Simulation summary

We ran HSE on amorphous Si60La21Y19 oxide (remark: a learned potential made the glass) and found that its calculated gap with tail states is 5.755 eV.
We ran HSE on non-crystalline 78.8SiO2-21.2Y2O3 (mol%) (remark: a learned potential made the glass) and found that its calculated gap with tail states is 5.789 eV.
When amorphous Mg64Si36 oxynitride with 8% N is calculated with r²SCAN (remark: a learned potential made the glass), the calculated gap with tail states is 3.491 eV.
We ran HSE on non-crystalline 85.1SiO2-14.9Ta2O5 (mol%) (remark: a learned potential made the glass) and found that its calculated gap with tail states is 5.399 eV.
We ran r²SCAN on non-crystalline Al0.46Si0.45Sr0.09O1.486N0.129 (remark: a learned potential made the glass) and found that its calculated gap with tail states is 4.017 eV.
When non-crystalline 71.8SiO2-17.3La2O3-10.9Al2O3 (mol%) is calculated with HSE (remark: a learned potential made the glass), the calculated gap with tail states is 5.486 eV.
We ran HSE on non-crystalline 69SiO2-19Ta2O5-11.9MgO (mol%) (remark: a learned potential made the glass) and found that its calculated gap with tail states is 5.080 eV.
When non-crystalline 70.4SiO2-23.5Al2O3-6.2TiO2 (mol%) is calculated with HSE (remark: a learned potential made the glass), the calculated gap with tail states is 4.918 eV.
When non-crystalline Si0.39Mg0.37Sr0.24O0.994N0.264 is calculated with HSE (remark: a learned potential made the glass), the calculated gap with tail states is 3.871 eV.
When amorphous Al45Si36La19 oxide is calculated with HSE (remark: a learned potential made the glass), the calculated gap with tail states is 5.551 eV.
When non-crystalline Si0.48Sr0.47Ti0.05O0.781N0.499 is calculated with HSE (remark: a learned potential made the glass), the calculated gap with tail states is 3.677 eV.
We ran HSE on amorphous Si77Sr14Mg9 oxynitride with 14% N (remark: a learned potential made the glass) and found that its calculated gap with tail states is 4.763 eV.
We ran r²SCAN on non-crystalline 72SiO2-22Al2O3-6.1TiO2 (mol%) (remark: a learned potential made the glass) and found that its calculated gap with tail states is 3.460 eV.
When non-crystalline 31Ta2O5-48.3SiO2-13.8TiO2-6.9Y2O3 (mol%) is calculated with HSE (remark: a learned potential made the glass), the calculated gap with tail states is 4.646 eV.
We ran HSE on non-crystalline Si0.41Al0.33Ta0.26O1.766N0.133 (remark: a learned potential made the glass) and found that its calculated gap with tail states is 4.322 eV.
We ran HSE on non-crystalline Si0.77Al0.23O0.942N0.628 (remark: a learned potential made the glass) and found that its calculated gap with tail states is 4.570 eV.
When non-crystalline 37Al2O3-39.7SrO-23.3SiO2 (mol%) is calculated with HSE (remark: a learned potential made the glass), the calculated gap with tail states is 5.138 eV.
We ran r²SCAN on non-crystalline 88.9SiO2-11.1Sc2O3 (mol%) (remark: a learned potential made the glass) and found that its calculated gap with tail states is 4.438 eV.
When non-crystalline Si0.36Mg0.34Y0.22Ti0.08O0.926N0.416 is calculated with HSE (remark: a learned potential made the glass), the calculated gap with tail states is 3.510 eV.
We ran HSE on non-crystalline Al0.65Si0.35O1.391N0.19 (remark: a learned potential made the glass) and found that its calculated gap with tail states is 4.624 eV.
We ran HSE on non-crystalline 89.5SiO2-10.5Sc2O3 (mol%) (remark: a learned potential made the glass) and found that its calculated gap with tail states is 5.778 eV.
We ran r²SCAN on non-crystalline Si0.52Ta0.37La0.11O1.395N0.49 (remark: a learned potential made the glass) and found that its calculated gap with tail states is 2.840 eV.
When non-crystalline Si0.87Sr0.13O1.314N0.371 is calculated with HSE (remark: a learned potential made the glass), the calculated gap with tail states is 4.471 eV.
When non-crystalline La18.18Hf18.18O63.64 is calculated with HSE (remark: a learned potential made the glass), the calculated gap with tail states is 5.33 eV.
We ran r²SCAN on non-crystalline 85.1SiO2-14.9Al2O3 (mol%) (remark: a learned potential made the glass) and found that its calculated gap with tail states is 4.790 eV.
When amorphous Si42Y35Al23 oxide is calculated with HSE (remark: a learned potential made the glass), the calculated gap with tail states is 5.613 eV.
We ran HSE on non-crystalline Si0.41Al0.36Y0.23O0.87N0.556 (remark: a learned potential made the glass) and found that its calculated gap with tail states is 4.313 eV.
We ran HSE on non-crystalline Si0.73Sc0.19Ti0.08O1.739N0.111 (remark: a learned potential made the glass) and found that its calculated gap with tail states is 4.307 eV.
When non-crystalline Al40O60 is calculated with HSE (remark: a learned potential made the glass), the calculated gap with tail states is 5.46 eV.
When non-crystalline Si0.91Mg0.09O1.036N0.583 is calculated with r²SCAN (remark: a learned potential made the glass), the calculated gap with tail states is 3.432 eV.
When non-crystalline Si0.78Mg0.14Y0.08O0.968N0.568 is calculated with HSE (remark: a learned potential made the glass), the calculated gap with tail states is 4.371 eV.
When non-crystalline 94.2SiO2-5.8Ta2O5 (mol%) is calculated with HSE (remark: a learned potential made the glass), the calculated gap with tail states is 5.948 eV.